Computed values

compound; symmetry; system; method; remark; work function [eV]
Hf3Fe2In; P4/mmm; (101) surface, 11.7 Å film; vdW-DF-cx; -; 3.4
Sc2ZnGa; Fm-3m; (110) surface, 11.7 Å film; WC; -; 3.4
FeN4 (1 1 0); P-1, #2; d_slab = 5.3 Å; MVS; -; 4.9
Nb2Ru; P-3m1; (10-10) surface, 15.6 Å film; r2SCAN; -; 3.9
PtRb2Te2 (1 0 0); Immm, #71; d_slab = 6.0 Å; BEEF-vdW; -; 3.6
Y2Ni2Sn; -; (100) film, about 7 Å thick (on the ordered crystal's own axes), with Ir for the outermost Ni; PBEsol; -; 3.2
RuMoWV (1 1 0); F-43m, #216; d_slab = 10.8 Å; HSE06; -; 4.9
FeCo3; I4/mmm; (100) surface, 8.7 Å film; HSE06; -; 4.1
In3Ti3Sc (0001); P6_3/m, #176; d_slab = 7.0 Å; PBEsol; -; 4.3
Ga2Ni4La3 (0 1 0); C2/m, #12; d_slab = 8.4 Å; PBEsol; -; 3.4
half-Heusler RuHfSb (1 1 0); -; d_slab = 13.2 Å; TM; -; 4.1
CuGdGe (11-20); P6_3/mmc, #194; d_slab = 6.3 Å; HSE06; -; 4.1
Au2MnMg; -; film with its surfaces parallel to the (110) planes, t ≈ 9 Å, outermost Mg atoms replaced with Cd; HSE03; doubtful; 4.4
Al5IrFe4; -; film with its surfaces parallel to the (110) planes, t ≈ 8 Å, outermost Al atoms replaced with Zn; HSE06; doubtful; 4.6
ZnAu3 (11-20); P-6m2, #187; d_slab = 5.8 Å; HSEsol; -; 4.8
Pd4Nb5As4; -; film with its surfaces parallel to the (110) planes, roughly 7 angstroms thick; LDA; -; 4.5
ZnPd6Si (1 0 0); I4/mmm, #139; d_slab = 10.1 Å; PBEsol; -; 5.0
TiMnRhGe; F-43m; (110) surface, 10.5 Å film; HSE06; doubtful; 4.5
Au4Ag7Sb; C2/m; (110) surface, 11.2 Å film; r2SCAN; -; 4.5
SrFeB; P4/nmm; (100) surface, 7.4 Å film; PBEsol; -; 3.1
Ru2Cr (1 0 0); Pnma, #62; d_slab = 10.3 Å; PBEsol; -; 4.5
Ir5TiSc4 (1 1 0); P4/mmm, #123; d_slab = 8.7 Å; PBEsol; -; 4.3
Ga2AuPtLa (1 1 0); P4/nmm, #129; d_slab = 6.6 Å; PBEsol; -; 3.9
Mo8W (1 0 0); I4/mmm, #139; d_slab = 9.4 Å; PBEsol; -; 4.0
AuRu2Ti3 (1 0 1); P4/mmm, #123; d_slab = 11.6 Å; PBEsol; -; 3.8
AlPtCaSr (11-20); R3m, #160; d_slab = 10.8 Å; r2SCAN; -; 3.0
Y3Sb2Te (11-20); P-3m1, #164; d_slab = 8.6 Å; r²SCAN+D3(BJ)-ATM; -; 3.5
BaAg2BiAs; P4/nmm; (100) surface, 9.4 Å film; PBEsol; -; 3.7
Ca2MnI6; -; neutral I vacancy in a sheet, 36-atom cell; r2SCAN; -; 3.2
InPtSr (0 1 0); Pnma, #62; d_slab = 4.5 Å; PBEsol; -; 2.3
Al4GaCu7 (0 0 1); P-1, #2; d_slab = 19.0 Å; HSE06; -; 4.6
Ru2BaGe2 (1 0 0); Fddd, #70; d_slab = 7.9 Å; AM05; -; 3.2